With r²SCAN, we obtain for Ga₃Pd₅La₂ (space group P4̄m2) a ratio of the second-largest to the largest principal plasma energy of 1, a solar absorptance α_s (flat surface) of 38 %, a daylight transmittance at a film thickness of 10 nm of 37 %, a −ε′/ε″ (633 nm) of 0.43, a reflectance (633 nm) of 55 % and a difference in %R between polarizations (λ = 633 nm) of 5 points.
With r²SCAN, we obtain for Al₃Ag₅ (space group C2/m) a ratio of the second-largest to the largest principal plasma energy of 0.95, a solar absorptance α_s (flat surface) of 26 %, a daylight transmittance at a film thickness of 10 nm of 19 %, a −ε′/ε″ (633 nm) of 0.66, a reflectance (633 nm) of 71 % and a difference in %R between polarizations (λ = 633 nm) of 5 points.
With r²SCAN, we obtain for Pd2In3 (space group P-3m1) a ratio of the second-largest to the largest principal plasma energy of 1, a solar absorptance α_s (flat surface) of 39 %, a daylight transmittance at a film thickness of 10 nm of 23 %, a −ε′/ε″ (633 nm) of 0.16, a reflectance (633 nm) of 59 % and a difference in %R between polarizations (λ = 633 nm) of 4 points.
Calculations on W₃Nb₅ (space group P4/mmm) with r²SCAN yield a ratio of the second-largest to the largest principal plasma energy of 1, a solar absorptance α_s (flat surface) of 33 %, a daylight transmittance at a film thickness of 200 nm of 0.00 %, a −ε′/ε″ (555 nm) of 0.07, a reflectance (555 nm) of 57 % and a difference in %R between polarizations (λ = 555 nm) of 0 points.
Calculations on Al₃Ru₄B₂ (space group P4/mmm) with r²SCAN yield a ratio of the second-largest to the largest principal plasma energy of 0.67, a solar absorptance α_s (flat surface) of 52 %, a daylight transmittance at a film thickness of 200 nm of 0.00 %, a −ε′/ε″ (555 nm) of 0.00, a reflectance (555 nm) of 42 % and a difference in %R between polarizations (λ = 555 nm) of 1 points.
With r²SCAN, we obtain for ScAgSn2 (space group P4/mmm) a ratio of the second-largest to the largest principal plasma energy of 0.89, a solar absorptance α_s (flat surface) of 33 %, a daylight transmittance at a film thickness of 10 nm of 20 %, a −ε′/ε″ (633 nm) of 0.34, a reflectance (633 nm) of 64 % and a difference in %R between polarizations (λ = 633 nm) of 12 points.
With r²SCAN, we obtain for Zr2InN (space group P63/mmc) a ratio of the second-largest to the largest principal plasma energy of 1, a solar absorptance α_s (flat surface) of 45 %, a daylight transmittance at a film thickness of 10 nm of 19 %, a −ε′/ε″ (633 nm) of 0.00, a reflectance (633 nm) of 53 % and a difference in %R between polarizations (λ = 633 nm) of 4 points.
Calculations on Mn2Fe3Ge (space group I41/amd) with r²SCAN yield a ratio of the second-largest to the largest principal plasma energy of 1, a solar absorptance α_s (flat surface) of 41 %, a daylight transmittance at a film thickness of 200 nm of 0.00 %, a −ε′/ε″ (555 nm) of 0.19, a reflectance (555 nm) of 55 % and a difference in %R between polarizations (λ = 555 nm) of 0 points.
With r2SCAN+rVV10, we obtain for Be₂CuNi₃ (space group P4/mmm) a ratio of the second-largest to the largest principal plasma energy of 0.98, a solar absorptance α_s (flat surface) of 34 %, a daylight transmittance at a film thickness of 10 nm of 25 %, a −ε′/ε″ (633 nm) of 0.49, a reflectance (633 nm) of 65 % and a difference in %R between polarizations (λ = 633 nm) of 9 points.
Calculations on WTa₄ (space group I4/m) with r2SCAN+rVV10 yield a ratio of the second-largest to the largest principal plasma energy of 0.81, a solar absorptance α_s (flat surface) of 35 %, a daylight transmittance at a film thickness of 10 nm of 30 %, a −ε′/ε″ (1064 nm) of 1.91, a reflectance (1064 nm) of 87 % and a difference in %R between polarizations (λ = 1064 nm) of 3 points.
Calculations on Th₃Y (space group C2/m) with r2SCAN+rVV10 yield a ratio of the second-largest to the largest principal plasma energy of 0.91, a solar absorptance α_s (flat surface) of 25 %, a daylight transmittance at a film thickness of 10 nm of 11 %, a −ε′/ε″ (633 nm) of 0.50, a reflectance (633 nm) of 72 % and a difference in %R between polarizations (λ = 633 nm) of 1 points.
Calculations on HoGeSi (space group Cmcm) with r²SCAN yield a ratio of the second-largest to the largest principal plasma energy of 0.90, a solar absorptance α_s (flat surface) of 40 %, a daylight transmittance at a film thickness of 200 nm of 0.00 %, a −ε′/ε″ (555 nm) of 0.09, a reflectance (555 nm) of 49 % and a difference in %R between polarizations (λ = 555 nm) of 19 points.
Calculations on VLaGe₃ (space group P6₃/mmc) with r2SCAN+rVV10 (remark: only rough, in a semimetal) yield a ratio of the second-largest to the largest principal plasma energy of 1.
With r2SCAN+rVV10, we obtain for In₂Sb₂Se₅ (space group P3̄m1) a ratio of the second-largest to the largest principal plasma energy of 1, a solar absorptance α_s (flat surface) of 49 %, a daylight transmittance at a film thickness of 10 nm of 24 %, a −ε′/ε″ (1550 nm) of 0.00, a reflectance (1550 nm) of 45 % and a difference in %R between polarizations (λ = 1550 nm) of 7 points.
With r²SCAN, we obtain for Zn₃MnHf₄ (space group P4/mmm) a ratio of the second-largest to the largest principal plasma energy of 1, a solar absorptance α_s (flat surface) of 47 %, a daylight transmittance at a film thickness of 200 nm of 0.00 %, a −ε′/ε″ (555 nm) of 0.00, a reflectance (555 nm) of 53 % and a difference in %R between polarizations (λ = 555 nm) of 1 points.
Calculations on Ga₄Sm₉ (space group I4/m) with r²SCAN yield a ratio of the second-largest to the largest principal plasma energy of 1, a solar absorptance α_s (flat surface) of 44 %, a daylight transmittance at a film thickness of 10 nm of 23 %, a −ε′/ε″ (633 nm) of 0.03, a reflectance (633 nm) of 56 % and a difference in %R between polarizations (λ = 633 nm) of 2 points.
Calculations on Al₂Mo₃GeSi₃ (space group I4mm) with r2SCAN+rVV10 yield a ratio of the second-largest to the largest principal plasma energy of 1, a solar absorptance α_s (flat surface) of 55 %, a daylight transmittance at a film thickness of 10 nm of 30 %, a −ε′/ε″ (633 nm) of 0.00, a reflectance (633 nm) of 43 % and a difference in %R between polarizations (λ = 633 nm) of 10 points.
Calculations on CuNi₉Ta₂ (space group C2/m) with r²SCAN yield a ratio of the second-largest to the largest principal plasma energy of 0.85, a solar absorptance α_s (flat surface) of 38 %, a daylight transmittance at a film thickness of 10 nm of 21 %, a −ε′/ε″ (633 nm) of 0.12, a reflectance (633 nm) of 59 % and a difference in %R between polarizations (λ = 633 nm) of 6 points.
Calculations on TiScN (space group Pmc2₁) with r²SCAN yield a ratio of the second-largest to the largest principal plasma energy of 0.89, a solar absorptance α_s (flat surface) of 51 %, a daylight transmittance at a film thickness of 10 nm of 28 %, a −ε′/ε″ (633 nm) of 0.00, a reflectance (633 nm) of 48 % and a difference in %R between polarizations (λ = 633 nm) of 3 points.
With r²SCAN, we obtain for Rh₁₂Sr₂As₇ (space group P6̄) a ratio of the second-largest to the largest principal plasma energy of 0.89, a solar absorptance α_s (flat surface) of 45 %, a daylight transmittance at a film thickness of 10 nm of 21 %, a −ε′/ε″ (633 nm) of 0.00, a reflectance (633 nm) of 55 % and a difference in %R between polarizations (λ = 633 nm) of 9 points.
With r²SCAN, we obtain for CaLa2Bi2 (space group I4/mmm) a ratio of the second-largest to the largest principal plasma energy of 1, a solar absorptance α_s (flat surface) of 62 %, a daylight transmittance at a film thickness of 10 nm of 36 %, a −ε′/ε″ (633 nm) of 0.00, a reflectance (633 nm) of 33 % and a difference in %R between polarizations (λ = 633 nm) of 0 points.
Calculations on Li2Cu3 (space group I4/mmm) with r²SCAN yield a ratio of the second-largest to the largest principal plasma energy of 1, a solar absorptance α_s (flat surface) of 20 %, a −ε′/ε″ (1064 nm) of 1.92, a reflectance (1064 nm) of 88 % and a difference in %R between polarizations (λ = 1064 nm) of 25 points.
Calculations on Sb₃Se₄ (space group R3̄m) with r²SCAN yield a ratio of the second-largest to the largest principal plasma energy of 1, a solar absorptance α_s (flat surface) of 39 %, a daylight transmittance at a film thickness of 10 nm of 9 %, a −ε′/ε″ (633 nm) of 0.00, a reflectance (633 nm) of 63 % and a difference in %R between polarizations (λ = 633 nm) of 4 points.
With r²SCAN, we obtain for Pd₆Mg₂P (space group Immm) a ratio of the second-largest to the largest principal plasma energy of 0.94, a solar absorptance α_s (flat surface) of 39 %, a daylight transmittance at a film thickness of 10 nm of 37 %, a −ε′/ε″ (633 nm) of 0.54, a reflectance (633 nm) of 58 % and a difference in %R between polarizations (λ = 633 nm) of 4 points.
With r²SCAN, we obtain for Ir₂NbTi₃ (space group P4mm) a ratio of the second-largest to the largest principal plasma energy of 1, a solar absorptance α_s (flat surface) of 41 %, a daylight transmittance at a film thickness of 10 nm of 14 %, a −ε′/ε″ (633 nm) of 0.00, a reflectance (633 nm) of 56 % and a difference in %R between polarizations (λ = 633 nm) of 2 points.
With r²SCAN, we obtain for ScReSi (space group Pnma) a ratio of the second-largest to the largest principal plasma energy of 0.98, a solar absorptance α_s (flat surface) of 49 %, a daylight transmittance at a film thickness of 10 nm of 22 %, a −ε′/ε″ (633 nm) of 0.00, a reflectance (633 nm) of 48 % and a difference in %R between polarizations (λ = 633 nm) of 8 points.
Calculations on trititanium pentoxide (space group C2/m) (wavelength: 633, thickness: 10) with r²SCAN (remark: only rough, in a semimetal) yield a ratio of the second-largest to the largest principal plasma energy of 0.37.
Calculations on Ti₃Si₄ (space group Cmcm) with r²SCAN yield a ratio of the second-largest to the largest principal plasma energy of 0.78, a solar absorptance α_s (flat surface) of 44 %, a daylight transmittance at a film thickness of 10 nm of 23 %, a −ε′/ε″ (633 nm) of 0.00, a reflectance (633 nm) of 54 % and a difference in %R between polarizations (λ = 633 nm) of 5 points.
With r²SCAN, we obtain for antiperovskite SnLa₃N a ratio of the second-largest to the largest principal plasma energy of 1, a solar absorptance α_s (flat surface) of 51 %, a daylight transmittance at a film thickness of 10 nm of 32 %, a −ε′/ε″ (633 nm) of 0.00, a reflectance (633 nm) of 43 % and a difference in %R between polarizations (λ = 633 nm) of 0 points.
With r2SCAN+rVV10, we obtain for tetragonal BaNi2As2 (space group I4/mmm) a ratio of the second-largest to the largest principal plasma energy of 1, a solar absorptance α_s (flat surface) of 48 %, a daylight transmittance at a film thickness of 10 nm of 48 %, a −ε′/ε″ (633 nm) of 0.00, a reflectance (633 nm) of 41 % and a difference in %R between polarizations (λ = 633 nm) of 3 points.
With r²SCAN, we obtain for Zn₂TiZr (space group Fm3̄m) a ratio of the second-largest to the largest principal plasma energy of 1, a solar absorptance α_s (flat surface) of 45 %, a daylight transmittance at a film thickness of 10 nm of 19 %, a −ε′/ε″ (300 nm) of 0.00, a reflectance (300 nm) of 39 % and a difference in %R between polarizations (λ = 300 nm) of 1 points.
Calculations on half-Heusler yttrium platinum bismuthide with r2SCAN+rVV10 (remark: only rough, in a semimetal) yield a ratio of the second-largest to the largest principal plasma energy of 1.